First-principles data

Calculations on subsurface interstitial C under the Si-terminated C54-TiSi2(111) surface (axes a < b < c, 1.5 C atoms/nm², most stable site up to 2.15 Å deep) with r2SCAN+rVV10 on rescaled rev-vdW-DF2 geometries (remark: the same calculation in rev-vdW-DF2 missed its lab check on pure metals; the clean surface is partly reconstructed; a host atom moved far off its site; reference state: a host atom moved far off its site) yield an energy relative to C on the surface of 0.90 eV.